Simulation summary

crystal  symmetry  system  theory  remark  result
InGa3P3Sb  Pm  neutral Ga-on-In antisite, 32-atom cell  CAM-B3LYP+SOC  -  theoretical maximum gap around the Fermi energy 3.044 eV; theoretical energy separation between the highest filled and lowest empty states 3.044 eV
Ge1 Ti3 (110)  Cmcm  10.0 Å film  HSE12s  doubtful: it includes the strain energy of another functional's geometry  surface energy γ 2.3 J/m^2
Cu1 Hf4 Zr1 (101)  P4/mmm  12.1 Å film  r2SCAN meta-GGA  -  work function Φ 3.4 eV
MnFe4Ni5  P4/m  (110) surface, 15.6 Å film  DFT (PBEsol)  -  DOS within ~0.2 eV of EF 0.960 states/eV per atom; spin polarization near the Fermi level -14.77 %; largest local magnetic moment (spin contribution) 3.086 μB
Si2 Ta3  P4/mbm  neutral Va_{Si}, 30-atom cell, Si-rich  DFT (PBEsol)  -  formation enthalpy 2.0 eV
Ag2 S3 Sn1 Te1 Zn1  P1  -  r2SCAN+rVV10  -  theoretical maximum gap around the Fermi energy 0.335 eV; theoretical energy separation between the highest filled and lowest empty states 0.335 eV
Al5 Ir4 Ta1  P4/mmm  -  HSE12s  -  DOS within ~0.4 eV of EF 0.176 states/eV per atom
Cr3 Ni5  Cmmm  neutral Va_{Ni} (site 1 of 3), 32-atom cell  HLE17  -  DOS within ~0.4 eV of EF 1.147 states/eV per atom; spin polarization near the Fermi level 49.88 %; net magnetic moment of the simulation cell (spin only) 50.86 μB; largest local magnetic moment (spin contribution) 3.904 μB